DFT results

Within DFT (r2SCAN), Bi2Ga2Al2O9 in Pbam is found to have an rms displacement of Bi along the a axis at 298 K of 0.071 angstrom, a root mean square displacement (RMSD) of Bi along the crystallographic b axis at 298 K of 0.066 angstrom, an rms displacement of Bi along c at 298 K of 0.084 angstrom, an rms displacement of Ga along the a axis at 298 K of 0.072 angstrom, a root mean square displacement (RMSD) of Ga along the crystallographic b axis at 298 K of 0.069 angstrom and an rms displacement of Ga along c at 298 K of 0.057 angstrom.
Within DFT (r2SCAN), SnW2O8 in No. 13 is found to have an rms displacement of Sn along the a axis at 298 K of 0.074 angstrom, a root mean square displacement (RMSD) of Sn along the crystallographic b axis at 298 K of 0.065 angstrom, an rms displacement of Sn along c at 298 K of 0.065 angstrom, an rms displacement of W along the a axis at 298 K of 0.066 angstrom, a root mean square displacement (RMSD) of W along the crystallographic b axis at 298 K of 0.061 angstrom and an rms displacement of W along c at 298 K of 0.066 angstrom.
ZnAlON in No. 29 was studied in DFT (r2SCAN), where its rms displacement of O along the a axis at 298 K equals 0.071 angstrom, its root mean square displacement (RMSD) of O along the crystallographic b axis at 298 K equals 0.085 angstrom, its rms displacement of O along c at 298 K equals 0.069 angstrom, its rms displacement of N along the a axis at 298 K equals 0.084 angstrom, its root mean square displacement (RMSD) of N along the crystallographic b axis at 298 K equals 0.074 angstrom and its rms displacement of N along c at 298 K equals 0.083 angstrom.
Within DFT (r2SCAN), MgCd2O3 in No. 36 is found to have an rms displacement of O along the a axis at 298 K of 0.095 angstrom, a root mean square displacement (RMSD) of O along the crystallographic b axis at 298 K of 0.097 angstrom and an rms displacement of O along c at 298 K of 0.113 angstrom.
SrZnOSe in No. 186 was studied in DFT (r2SCAN), where its rms displacement of Sr along c at 298 K equals 0.116 angstrom, its root mean square atomic displacement (Sr, ⊥ c, 298 K) equals 0.089 angstrom, its rms displacement of Zn along c at 298 K equals 0.096 angstrom, its root mean square atomic displacement (Zn, ⊥ c, 298 K) equals 0.111 angstrom, its rms displacement of O along c at 298 K equals 0.096 angstrom and its root mean square atomic displacement (O, ⊥ c, 298 K) equals 0.101 angstrom.
MnAl2Te4 in I-4 was studied in r2SCAN+rVV10, where its rms displacement of Mn along c at 298 K equals 0.135 angstrom, its root mean square atomic displacement (Mn, ⊥ c, 298 K) equals 0.125 angstrom, its rms displacement of Al along c at 298 K equals 0.113 angstrom, its root mean square atomic displacement (Al, ⊥ c, 298 K) equals 0.119 angstrom, its rms displacement of Te along c at 298 K equals 0.117 angstrom and its root mean square atomic displacement (Te, ⊥ c, 298 K) equals 0.117 angstrom.
PtGeS4 in No. 12 was studied in r2SCAN+rVV10, where its rms displacement of S along the a axis at 298 K equals 0.088 angstrom, its root mean square displacement (RMSD) of S along the crystallographic b axis at 298 K equals 0.077 angstrom and its rms displacement of S along c at 298 K equals 0.077 angstrom.
MnAlCrO4 spinel in No. 74 was studied in r2SCAN+U, where its rms displacement of Mn along the a axis at 298 K equals 0.069 angstrom, its root mean square displacement (RMSD) of Mn along the crystallographic b axis at 298 K equals 0.069 angstrom, its rms displacement of Mn along c at 298 K equals 0.069 angstrom, its rms displacement of Al along the a axis at 298 K equals 0.058 angstrom, its root mean square displacement (RMSD) of Al along the crystallographic b axis at 298 K equals 0.064 angstrom and its rms displacement of Al along c at 298 K equals 0.061 angstrom.
YGe2 in No. 65 was studied in DFT (r2SCAN), where its rms displacement of Y along the a axis at 298 K equals 0.082 angstrom, its root mean square displacement (RMSD) of Y along the crystallographic b axis at 298 K equals 0.113 angstrom, its rms displacement of Y along c at 298 K equals 0.081 angstrom, its rms displacement of Ge along the a axis at 298 K equals 0.099 angstrom, its root mean square displacement (RMSD) of Ge along the crystallographic b axis at 298 K equals 0.124 angstrom and its rms displacement of Ge along c at 298 K equals 0.098 angstrom.
Within DFT (r2SCAN), YbAl2S4 in No. 66 is found to have an rms displacement of S along the a axis at 298 K of 0.089 angstrom, a root mean square displacement (RMSD) of S along the crystallographic b axis at 298 K of 0.103 angstrom and an rms displacement of S along c at 298 K of 0.099 angstrom.
Within DFT (r2SCAN), Mg2CdZnO4 in No. 121 is found to have an rms displacement of Mg along c at 298 K of 0.089 angstrom, a root mean square atomic displacement (Mg, ⊥ c, 298 K) of 0.083 angstrom, an rms displacement of Cd along c at 298 K of 0.099 angstrom, a root mean square atomic displacement (Cd, ⊥ c, 298 K) of 0.092 angstrom, an rms displacement of Zn along c at 298 K of 0.087 angstrom and a root mean square atomic displacement (Zn, ⊥ c, 298 K) of 0.087 angstrom.
Within DFT (r2SCAN), Ba5(BO3)3F in Pnma is found to have an rms displacement of Ba along the a axis at 298 K of 0.103 angstrom, a root mean square displacement (RMSD) of Ba along the crystallographic b axis at 298 K of 0.100 angstrom, an rms displacement of Ba along c at 298 K of 0.094 angstrom, an rms displacement of B along the a axis at 298 K of 0.094 angstrom, a root mean square displacement (RMSD) of B along the crystallographic b axis at 298 K of 0.096 angstrom and an rms displacement of B along c at 298 K of 0.089 angstrom.
Within DFT (r2SCAN), Ca2(PO4)Cl in No. 57 is found to have an rms displacement of Ca along the a axis at 298 K of 0.090 angstrom, a root mean square displacement (RMSD) of Ca along the crystallographic b axis at 298 K of 0.079 angstrom, an rms displacement of Ca along c at 298 K of 0.087 angstrom, an rms displacement of P along the a axis at 298 K of 0.067 angstrom, a root mean square displacement (RMSD) of P along the crystallographic b axis at 298 K of 0.067 angstrom and an rms displacement of P along c at 298 K of 0.070 angstrom.
ScSiSe3 in R-3 was studied in r2SCAN+rVV10, where its rms displacement of Sc along c at 298 K equals 0.126 angstrom, its root mean square atomic displacement (Sc, ⊥ c, 298 K) equals 0.090 angstrom, its rms displacement of Si along c at 298 K equals 0.109 angstrom, its root mean square atomic displacement (Si, ⊥ c, 298 K) equals 0.091 angstrom, its rms displacement of Se along c at 298 K equals 0.115 angstrom and its root mean square atomic displacement (Se, ⊥ c, 298 K) equals 0.094 angstrom.
BaSrAg2As2 in No. 164 was studied in r2SCAN+rVV10, where its rms displacement of Ba along c at 298 K equals 0.095 angstrom, its root mean square atomic displacement (Ba, ⊥ c, 298 K) equals 0.100 angstrom, its rms displacement of Sr along c at 298 K equals 0.094 angstrom, its root mean square atomic displacement (Sr, ⊥ c, 298 K) equals 0.103 angstrom, its rms displacement of Ag along c at 298 K equals 0.124 angstrom and its root mean square atomic displacement (Ag, ⊥ c, 298 K) equals 0.100 angstrom.
CuSc2B4O10 in P21/c was studied in DFT (r2SCAN), where its rms displacement of Cu along the a axis at 298 K equals 0.057 angstrom, its root mean square displacement (RMSD) of Cu along the crystallographic b axis at 298 K equals 0.083 angstrom, its rms displacement of Cu along c at 298 K equals 0.055 angstrom, its rms displacement of Sc along the a axis at 298 K equals 0.067 angstrom, its root mean square displacement (RMSD) of Sc along the crystallographic b axis at 298 K equals 0.064 angstrom and its rms displacement of Sc along c at 298 K equals 0.059 angstrom.
Ba2Ni2ClF7 in No. 11 was studied in r2SCAN+U, where its rms displacement of Cl along the a axis at 298 K equals 0.116 angstrom, its root mean square displacement (RMSD) of Cl along the crystallographic b axis at 298 K equals 0.105 angstrom, its rms displacement of Cl along c at 298 K equals 0.095 angstrom, its rms displacement of F along the a axis at 298 K equals 0.121 angstrom, its root mean square displacement (RMSD) of F along the crystallographic b axis at 298 K equals 0.116 angstrom and its rms displacement of F along c at 298 K equals 0.109 angstrom.
CaMn2PN in No. 63 was studied in DFT (r2SCAN), where its rms displacement of P along the a axis at 298 K equals 0.071 angstrom, its root mean square displacement (RMSD) of P along the crystallographic b axis at 298 K equals 0.079 angstrom, its rms displacement of P along c at 298 K equals 0.072 angstrom, its rms displacement of N along the a axis at 298 K equals 0.087 angstrom, its root mean square displacement (RMSD) of N along the crystallographic b axis at 298 K equals 0.071 angstrom and its rms displacement of N along c at 298 K equals 0.080 angstrom.
Gd3Y13O24 in C2 was studied in DFT (r2SCAN), where its rms displacement of Gd along the a axis at 298 K equals 0.063 angstrom, its root mean square displacement (RMSD) of Gd along the crystallographic b axis at 298 K equals 0.062 angstrom, its rms displacement of Gd along c at 298 K equals 0.062 angstrom, its rms displacement of Y along the a axis at 298 K equals 0.063 angstrom, its root mean square displacement (RMSD) of Y along the crystallographic b axis at 298 K equals 0.063 angstrom and its rms displacement of Y along c at 298 K equals 0.063 angstrom.
δ-BiB3O6 was studied in DFT (r2SCAN), where its rms displacement of O along the a axis at 298 K equals 0.065 angstrom, its root mean square displacement (RMSD) of O along the crystallographic b axis at 298 K equals 0.068 angstrom and its rms displacement of O along c at 298 K equals 0.065 angstrom.
Ti3O3N2 in Cm was studied in DFT (r2SCAN), where its rms displacement of Ti along the a axis at 298 K equals 0.061 angstrom, its root mean square displacement (RMSD) of Ti along the crystallographic b axis at 298 K equals 0.063 angstrom, its rms displacement of Ti along c at 298 K equals 0.064 angstrom, its rms displacement of O along the a axis at 298 K equals 0.069 angstrom, its root mean square displacement (RMSD) of O along the crystallographic b axis at 298 K equals 0.100 angstrom and its rms displacement of O along c at 298 K equals 0.067 angstrom.
Within r2SCAN+U, Sr2FeF7 in No. 14 is found to have an rms displacement of F along the a axis at 298 K of 0.115 angstrom, a root mean square displacement (RMSD) of F along the crystallographic b axis at 298 K of 0.108 angstrom and an rms displacement of F along c at 298 K of 0.106 angstrom.
Within DFT (r2SCAN), SiPN3 in No. 9 is found to have an rms displacement of N along the a axis at 298 K of 0.069 angstrom, a root mean square displacement (RMSD) of N along the crystallographic b axis at 298 K of 0.066 angstrom and an rms displacement of N along c at 298 K of 0.067 angstrom.
BiAlCrO6 in No. 102 was studied in DFT (r2SCAN), where its rms displacement of O along c at 298 K equals 0.065 angstrom and its root mean square atomic displacement (O, ⊥ c, 298 K) equals 0.075 angstrom.
BaEu2ZnO5 in No. 62 was studied in DFT (r2SCAN), where its rms displacement of Ba along the a axis at 298 K equals 0.091 angstrom, its root mean square displacement (RMSD) of Ba along the crystallographic b axis at 298 K equals 0.089 angstrom, its rms displacement of Ba along c at 298 K equals 0.103 angstrom, its rms displacement of Eu along the a axis at 298 K equals 0.064 angstrom, its root mean square displacement (RMSD) of Eu along the crystallographic b axis at 298 K equals 0.067 angstrom and its rms displacement of Eu along c at 298 K equals 0.066 angstrom.
Within r2SCAN+rVV10, Ba3SrCa2Te6 in No. 12 is found to have an rms displacement of Ca along the a axis at 298 K of 0.115 angstrom, a root mean square displacement (RMSD) of Ca along the crystallographic b axis at 298 K of 0.118 angstrom, an rms displacement of Ca along c at 298 K of 0.115 angstrom, an rms displacement of Te along the a axis at 298 K of 0.108 angstrom, a root mean square displacement (RMSD) of Te along the crystallographic b axis at 298 K of 0.108 angstrom and an rms displacement of Te along c at 298 K of 0.107 angstrom.
Within r2SCAN+U, ScVSbO6 in No. 15 is found to have an rms displacement of Sc along the a axis at 298 K of 0.070 angstrom, a root mean square displacement (RMSD) of Sc along the crystallographic b axis at 298 K of 0.073 angstrom, an rms displacement of Sc along c at 298 K of 0.065 angstrom, an rms displacement of V along the a axis at 298 K of 0.059 angstrom, a root mean square displacement (RMSD) of V along the crystallographic b axis at 298 K of 0.057 angstrom and an rms displacement of V along c at 298 K of 0.074 angstrom.
AlCrW2O8 in No. 13 was studied in r2SCAN+U, where its rms displacement of W along the a axis at 298 K equals 0.051 angstrom, its root mean square displacement (RMSD) of W along the crystallographic b axis at 298 K equals 0.052 angstrom, its rms displacement of W along c at 298 K equals 0.050 angstrom, its rms displacement of O along the a axis at 298 K equals 0.065 angstrom, its root mean square displacement (RMSD) of O along the crystallographic b axis at 298 K equals 0.067 angstrom and its rms displacement of O along c at 298 K equals 0.068 angstrom.
BiAl2Se4 in No. 126 was studied in r2SCAN+rVV10, where its rms displacement of Bi along c at 298 K equals 0.109 angstrom, its root mean square atomic displacement (Bi, ⊥ c, 298 K) equals 0.117 angstrom, its rms displacement of Al along c at 298 K equals 0.088 angstrom, its root mean square atomic displacement (Al, ⊥ c, 298 K) equals 0.118 angstrom, its rms displacement of Se along c at 298 K equals 0.102 angstrom and its root mean square atomic displacement (Se, ⊥ c, 298 K) equals 0.112 angstrom.
TbBi2O4Br in P4/mmm was studied in DFT (r2SCAN), where its rms displacement of Tb along c at 298 K equals 0.088 angstrom, its root mean square atomic displacement (Tb, ⊥ c, 298 K) equals 0.069 angstrom, its rms displacement of Bi along c at 298 K equals 0.077 angstrom, its root mean square atomic displacement (Bi, ⊥ c, 298 K) equals 0.074 angstrom, its rms displacement of O along c at 298 K equals 0.095 angstrom and its root mean square atomic displacement (O, ⊥ c, 298 K) equals 0.079 angstrom.
Li2Sr6Cr2ON8 in P-1 was studied in DFT (r2SCAN), where its rms displacement of Cr along the a axis at 298 K equals 0.066 angstrom, its root mean square displacement (RMSD) of Cr along the crystallographic b axis at 298 K equals 0.063 angstrom, its rms displacement of Cr along c at 298 K equals 0.070 angstrom, its rms displacement of O along the a axis at 298 K equals 0.096 angstrom, its root mean square displacement (RMSD) of O along the crystallographic b axis at 298 K equals 0.096 angstrom and its rms displacement of O along c at 298 K equals 0.139 angstrom.
Mg2GaSbO6 in No. 146 was studied in DFT (r2SCAN), where its rms displacement of Mg along c at 298 K equals 0.073 angstrom, its root mean square atomic displacement (Mg, ⊥ c, 298 K) equals 0.067 angstrom, its rms displacement of Ga along c at 298 K equals 0.064 angstrom, its root mean square atomic displacement (Ga, ⊥ c, 298 K) equals 0.060 angstrom, its rms displacement of Sb along c at 298 K equals 0.051 angstrom and its root mean square atomic displacement (Sb, ⊥ c, 298 K) equals 0.050 angstrom.